Simulation summary

formula; space group; functional; result
rhombohedral YScS2; R-3m, No. 166; phonons alone in r2SCAN, at 300 K; "r2SCAN electron mean free path at 300 K, including any spin-orbit correction 3.3 nm; resistivity due to electron-phonon scattering at 300 K 30.61 micro-ohm cm"
orthorhombic La2Pd4Cu3 (100); Cmce, No. 64; r²SCAN; E_surf 1.31 J/m²